Simulation summary

HSE06 predicts that MgAg2Al2 (C2/m) (at 4.5 GPa) has a density of states within about 0.2 eV of the Fermi level of 0.188 states/eV per atom.

AM05 predicts that intermetallic TaNi2In (Fm-3m) has a density of states within about 0.2 eV of the Fermi level of 0.591 states/eV per atom and a mean Fermi velocity of 3.616 10⁵ m/s.